Computed values

DLPNO-CCSD(T)/CBS//B3LYP-D4 plus ωB97M-V/SMD solvation run on the aqueous cleavage of the Si-N bond of Si(OH)3-NH2 (a cluster model of silicon nitride) by water (helped by F⁻), 3 further explicit waters, etchant at 1 mol/L, associative path (remark: this method missed its lab check) finished: ΔG of the reactant complex vs. separated reactants (25 °C) = 15.9 kJ mol⁻¹, relative Gibbs energy of TS1 (Si-O formation, 25 °C, separated reactants taken as zero) = 60.7 kJ mol⁻¹, ΔG of the adduct intermediate with respect to the separate reactants at 25 °C = 56.1 kJ mol⁻¹, Gibbs free energy of TS2 (Si–N bond cleavage with H transfer) relative to the separated reactants at 25 °C = 61.2 kJ mol⁻¹, G(product complex) − G(separated reactants) at 25 °C = -31.2 kJ mol⁻¹